Compound  Space group  Case  Theory  Remark  Result
a single Ni adatom on 4H-SiC(0001), with one H on each top Si atom  -  -  r2SCAN+rVV10  this method missed its lab check on metal adatoms  E_b of the adatom relative to the free atom (negative = bound) -2.872 eV
amorphous oxide of In and Zn in the atomic ratio 1:2  -  In atom (with a share of the trapped electrons; neighbours O at 2.07, 2.08 and 2.32 Å; nearest metal In at 2.79 Å; 3.04 Å from the defect) at interstitial H (charge -1; as a hydroxyl; nearest metals Zn at 2.3 Å, Zn at 2.4 Å, In at 2.8 Å, Zn at 3.0 Å and In at 3.0 Å)  r²SCAN  such values missed their lab check, which had only other elements; a learned potential made the glass; it may ionize in a larger cell; metals trap two of the electrons, and in HSE06 such forms are almost never as stable as charge +1  C_Q(¹¹⁵In) 370 MHz; quadrupolar asymmetry 0.38
monoclinic HfO2  P21/c  Ba on Hf's site next to a vacancy of O, on the O site with 3 Hf neighbours at a mean 2.08 Å, net spin 1 μB at charge +1 and 0 μB at charge 0  r²SCAN  one charge is never the lowest (negative U); such energies were too low in their lab check  E_em for electron capture at q = +1 (vertical, if radiative) 3.38 eV
heavily indium-doped ZnTe (F-43m, 1.1×10²¹ dopant atoms/cm³ on 6.25% of the zinc sites)  -  periodic array of neutral dopants, at the undoped r2SCAN+rVV10 lattice, no spin-orbit coupling  HSE06 on r2SCAN geometries  not checked against measurements; unreliable, as the coarse k-mesh may polarize the carriers falsely; its carriers are neither clearly free nor bound  VB edge exchange splitting (minority spin minus majority spin) 0.031 eV
Mg3CdTe4  No. 215  Te-site H, an ordered alloy  r2SCAN+rVV10  -  nearest-neighbor H-Mg distance (charge state -1) 1.81 Å; magnitude of the H displacement from its lattice site for defect charge -1 1.58 Å
GaAl3P4  P-43m  Pt on Al's site, an ordered alloy, with the pure elements as reservoirs  r2SCAN with HSE06 band edges  not checked against measurements  formation energy with the Fermi level at midgap 2.50 eV; defect charge state q (E_F at midgap) 0.00 e
C-type yttrium sesquioxide  -  O-site F paired with Y-site Ge, in its lowest form at each charge  r²SCAN  not checked against measurements  relaxation volume ΔV_rel of the 0 charge state 4.8 Å3; biaxial strain coefficient of the defect formation energy ((001) plane, tensile positive), lowest value over all orientations, charge state 0 -53 meV/%; (dE_f/dε_∥)_max over orientations, (001) biaxial strain, tension positive, q = 0 -28 meV/%; strain derivative of the defect formation energy for uniaxial stress along [110] (tensile strain positive), charge state 0, minimum over defect orientations -39 meV/%; strain derivative of the defect formation energy for uniaxial stress along [110] (tensile strain positive), charge state 0, maximum over defect orientations -1 meV/%
pristine (110) surface of rutile TiO2  -  ordered monolayer of the phosphonic acid C11H23O3P (R-PO(OH)2 → RPO3H* + H*, R = undec-10-enyl, H* on a surface anion), 3.49 molecules per nm², 2 per cell  rev-vdW-DF2  sensitive to the slab's thickness; protons moved, so the layer isn't quite the equation's product  count of tail torsion angles in the gauche state 0 per cell; mean molecule–substrate bond count 1.5 per molecule; average O–Ti bond length (molecule–surface) 2.08 Å
wurtzite gallium mononitride  No. 186  Ga-site Al paired with Ga-site Mn, charge 0, spin 2, about Cs symmetry, nucleus: Ga with 4 N at 1.95 Å, 3.18 Å from the atom with the most spin, mean of 2 alike  r2SCAN on HSE06 geometries  -  spin-up minus spin-down electron count in the atom's Voronoi cell 0.010 electrons
amorphous AlN network  -  reaction Al-N + H2S → Al-SH + H-N of one molecule with one Al-N bond, at one 1.87 Å bond picked as typical, with the attacked Al bonded to 4 N, and the leaving N to 3 Al at angles of 110° and 114° to the bond  r2SCAN+rVV10  a learned potential made the glass; other bonds change too; the molecule falls apart with no barrier; the attacked bond doesn't fully break  ZPVE contribution to the reaction energy ΔE_r (w.r.t. the gas-phase reactant and guest-free glass) 0.20 eV
adsorbate-free Ag(111) surface  -  ordered monolayer of the sulfonic acid C6H6O3S (R-SO3H → RSO3* + ½ H2, R = phenyl), 4.63 molecules per nm², 2 per cell  r2SCAN+rVV10 on rev-vdW-DF2 geometries  not checked against measurements  grafting energy per molecule from the vapour onto the ungrafted surface (favourable when negative) -1.53 eV; φ (uncoated substrate) 4.53 eV
alpha-gallium sesquioxide  No. 167  Pd at an interstitial site  HSE  -  nearest-neighbor Pd-O distance (charge state +3) 1.99 Å; nearest-neighbor Pd-O distance (charge state +2) 2.13 Å; nearest-neighbor Pd-O distance (charge state +1) 2.16 Å; nearest-neighbor Pd-O distance (charge state 0) 2.05 Å